Computed values

| crystal | space group | system | functional | remark | calculated direct band gap [eV] |
|---|---|---|---|---|---|
| BAl3N3P | #38 | - | LDA | - | 0.789 |
| RbAuS | #63 | lattice parameters set to KAuS values | GW (G₀W₀@r²SCAN) | - | 3.511 |
| GeSi2 | #119 | uniaxially strained by -2.4% along [001] | HSE | - | 0.825 |
| GaAl3AsSb3 | #160 | uniaxially strained by -3% along [1-100] | HSE | - | 0.771 |
| Cs3H2F | #164 | - | HSE | - | 3.931 |
| Li3YAs2 | P-3m1 | - | WC | doubtful: the gap is so narrow that the bands may be crossed or inverted | 1.055 |
| 2H-copper aluminum oxide | - | uniaxially strained by -1.5% along [1-100] | DD-RSH-CAM | - | 5.033 |
| Al4AsSb3 | #156 | uniaxially strained by -1.5% along [0001] | PBE0 | - | 1.530 |
| Pd2Cl5F3 | #8 | - | PBE0 | - | 2.065 |
| Sn2Ge2STe3 | #160 | (0001)-plane biaxial strain: +3%, cell clamped out of plane | HSE | - | 0.964 |
| HfSn2PtS8 | #12 | -1.5% isotropic strain within the (100) plane | DD-r²SCANH+SOC | - | 1.851 |
| Al3NAs2 | #119 | (001)-plane biaxial strain: +4.5%, cell clamped out of plane | revM11 | - | 5.755 |